Computed values

Q: What does rev-vdW-DF2 give for MoOI2 adsorbed on Si-terminated hexagonal MoSi2(10-11)?
A: The zero-point energy change on adsorption (ΔZPE) is 0.04 eV, the q_Bader(ads) is -1.27 e, the work function change upon adsorption at one adsorbate per 1.07 nm² is 0.18 eV and the wavenumber of the stiffest harmonic adsorbate mode is 610 cm⁻¹.

Q: What does rev-vdW-DF2 give for adsorbed CH4 on Ru(10-11)?
A: The zero-point energy change on adsorption (ΔZPE) is 0.01 eV, the q_Bader(ads) is 0.00 e, the work function change upon adsorption at one adsorbate per 0.93 nm² is -0.36 eV and the wavenumber of the stiffest harmonic adsorbate mode is 3065 cm⁻¹.

Q: What does rev-vdW-DF2 give for Cu(hfac)2 adsorbed on Cu(111) (hfac: hexafluoroacetylacetonate)?
A: The zero-point energy change on adsorption (ΔZPE) is -0.06 eV, the q_Bader(ads) is -1.01 e, the work function change upon adsorption at one adsorbate per 1.41 nm² is 0.37 eV and the wavenumber of the stiffest harmonic adsorbate mode is 3152 cm⁻¹.

Q: What does rev-vdW-DF2 give for adsorbed MoO2Cl on Mo(110) (remark: some starts fell apart, so it may be short-lived)?
A: The zero-point energy change on adsorption (ΔZPE) is 0.01 eV, the q_Bader(ads) is -1.97 e, the work function change upon adsorption at one adsorbate per 1.12 nm² is -0.24 eV and the wavenumber of the stiffest harmonic adsorbate mode is 437 cm⁻¹.